formula; space group; case; functional; volume [Å3/atom]
Ba2LuWO6; P4/mmm; +2% [100] uniaxial strain; PBEsol; 15
MgV2O2F8; C2/m; -; PET-OMAD-S+D3(BJ) (machine-learned potential); 14